At the r2SCAN+rVV10 level, In3SbS2 (Pmn21) shows a ρλ figure of merit along the worst transport axis of 44.3 ×10⁻¹⁶ Ω m².
According to r2SCAN, Pt₁₂ZrY₃ (#123) has a ρλ figure of merit along the worst transport axis of 18.7 ×10⁻¹⁶ Ω m².